crystal & symmetry & system & theory & magnetic moment of V (at the transition state) [μB] \\
\hline
Ta2AlC & P63/mmc & V migration by the interstitial mechanism & RPBE on r2SCAN geometries & 0 \\